First-principles data

According to transition-state theory on rev-vdW-DF2//r2SCAN+rVV10, the reaction O-H* + Ru(EtCp)2 → O-Ru(EtCp)* + EtCpH (Ru(EtCp)2 = bis(ethylcyclopentadienyl)ruthenium) at a full inhibitor layer of 3-hexyne (bound by hexyne + H* → C6H11*; 3.1 per nm²), less one molecule per cell, on TiN(111), with a full layer of O in the places of the next N, and H on one O in three (1.62 nm² cell, gas at 10 Pa) (remark: not checked against measurements; a higher saddle may lie on the way; no saddle was found; the products lie above the transition state; with estimated vibrations) has a log10 of the probability of reaction per gas-surface collision at 250 °C of -21.9.